Simulation summary

LDA run on Ga8PAs7 (space group I-42m), Sn substituting for Ga (next to 3 As and 1 P), 1 in 16 (remark: doubtful: it includes the strain energy of another functional's geometry) finished: ΔE_sub = 1.3 eV
r2SCAN run on V15Ru (space group No. 221), B_i[0], periodic cell with 32 atoms finished: DOS near E_F (about ±0.4 eV) = 1.228 states/eV per atom
BEEF-vdW run on Ca6PdBi2(10-10) slab (space group No. 189), 21.7 Å thick film finished: DOS near E_F (about ±0.2 eV) = 0.638 states/eV per atom
PBEsol run on Hf5Ga (space group Cmmm), Pb substituting for Ga, 1 in 6 finished: ΔE_sub = 0.8 eV
AM05 run on Y4PdNi(001) slab (space group No. 15), 5.1 Å thick film finished: DOS near E_F (about ±0.2 eV) = 1.052 states/eV per atom
HSE06 run on Ag4CuIn3 (space group No. 156), V_Cu[0], relative to the pure elements, supercell of 32 atoms (remark: doubtful: it includes the strain energy of another functional's geometry) finished: defect formation energy = 0.4 eV
MACE-MPA-0 (machine-learned potential) run on Zr6FeZn (space group No. 12), V_Zn[0], relative to the pure elements, supercell of 32 atoms finished: defect formation energy = 1.0 eV
PBEsol run on RuIr5 (space group Cmmm), (100) surface, 3.8 Å film finished: DOS near E_F (about ±0.2 eV) = 1.863 states/eV per atom
HISS+SOC run on barium trisulfide(010) slab (space group No. 41), 8.6 Å thick film finished: ionization energy = 5.8 eV
LDA run on NaCa3Bi2H(100) slab (space group No. 71), 9.2 Å thick film (remark: doubtful: it includes the strain energy of another functional's geometry) finished: surface formation energy = 0.9 J/m^2
PET-OMAD-S (machine-learned potential) run on Sn3Te2S2 (space group No. 12) finished: average volume per atom = 28 A^3/atom
PBEsol run on CaNb2Ir2 (space group I4/mmm), neutral Ir vacancy, 25-atom cell finished: DOS near E_F (about ±0.4 eV) = 0.630 states/eV per atom